{"compound": "rhombohedral ordered Sc0.5Al0.5N", "space_group": "R-3m", "method": "PBE", "lattice parameter a [angstrom]": 3.057, "lattice constant c [angstrom]": 14.82, "ρ [g/cm^3]": 4.149, "nearest-neighbor distance averaged over all atoms [angstrom]": 2.128}
{"compound": "tetragonal InGaAl2Sb4", "space_group": "P-4m2", "method": "LDA", "bulk modulus B0 [GPa]": 54}
{"compound": "Sr2HfZrO6", "space_group": "P4/mbm", "system": "+1.2% biaxial strain in the (001) plane", "method": "PBE", "elastic strain energy [meV per atom]": 3.341, "half-trace of the in-plane stress tensor (compression negative) [GPa]": 3.300}
{"compound": "orthorhombic NaSi2N3", "space_group": "Cmc2_1", "system": "-2.4% strain along [010], no Poisson relaxation", "method": "HSE06", "calculated direct band gap [eV]": 6.029}
{"compound": "orthorhombic ordered W0.5Mo0.5", "space_group": "Cmmm", "system": "(100)-plane biaxial strain: +1%", "method": "PBEsol", "longest W–neighbour distance in the first coordination sphere [angstrom]": 2.737, "out-of-plane strain ε⊥ for the (100) orientation [%]": -0.667}
{"compound": "CuZr", "space_group": "Cm", "system": "+1.5% biaxial strain in the (010) plane", "method": "PBEsol", "V/N [Å³/atom]": 17.1}
{"compound": "monoclinic In2Ga3Al3N8", "space_group": "Pm", "system": "(001)-plane biaxial strain: -1%", "method": "HSE06@PBE", "calculated direct band gap [eV]": 2.233}
{"compound": "orthorhombic ordered Ta0.6Nb0.4N", "space_group": "Amm2", "system": "(001)-plane biaxial strain: -0.5%", "method": "optB88-vdW", "calculated electronic band gap [eV]": 0.00}
{"compound": "GaAlP2", "space_group": "R3m", "system": "+2.4% biaxial strain in the (0001) plane", "method": "PBEsol", "remark": "doubtful", "static εr": 12.1}
{"compound": "monoclinic Se2S", "space_group": "C2", "system": "(001)-plane biaxial strain: -1%", "method": "PBE+D3(BJ)", "calculated direct band gap [eV]": 0.932}
{"compound": "orthorhombic PtNiS2", "space_group": "Pmmm", "system": "(001)-plane biaxial strain: +3%", "method": "PBE", "elastic strain energy [meV per atom]": 14.31, "half-trace of the in-plane stress tensor (compression negative) [GPa]": 4.253}
{"compound": "hexagonal Nb4P2O", "space_group": "P-6m2", "method": "PBE", "electronic density of states near the Fermi level (within about 0.2 eV) [states/eV per atom]": 0.471}
{"compound": "trigonal W2MoO9", "space_group": "P-3m1", "system": "+2.4% biaxial strain in (11-20), no Poisson relaxation", "method": "PBEsol", "remark": "doubtful", "harmonic mean of the directional hole effective masses [m_e]": 1.762}
{"compound": "monoclinic CoRuNi2Ge4", "space_group": "Pm", "system": "+2.4% strain along [010], no Poisson relaxation", "method": "SevenNet-0 (machine-learned potential)", "remark": "doubtful: it relaxed to a cell whose proportions differ from the given one's by over 8%", "elastic strain energy [meV per atom]": 3.409, "axial stress under uniaxial loading (tensile positive) [GPa]": 3.160}
{"compound": "rhombohedral Sc2AlRuO6", "space_group": "R3", "method": "SevenNet-0 (machine-learned potential)", "Hill-averaged shear modulus GH [GPa]": 61.47, "polycrystalline Young's modulus (Hill) [GPa]": 166.2, "C11 [GPa]": 280.5, "C12 [GPa]": 165.1, "C13 [GPa]": 144.4, "C33 [GPa]": 231.4}
{"compound": "rhombohedral SrAl2PbO6", "space_group": "R32", "method": "PBEsol", "heat of formation [eV per atom]": -2.38}